{"compound": "Cs2KTlCl6", "space_group": "Fm-3m, No. 225", "method": "HSE06", "computed min. direct gap [eV]": 3.80, "computed energy gap including spin-orbit interaction [eV]": 3.74, "computed minimum direct band gap with spin-orbit coupling [eV]": 3.79}
{"compound": "Na3LaCe2S6", "space_group": "C2/m", "method": "HSE06", "computed min. direct gap [eV]": 2.88}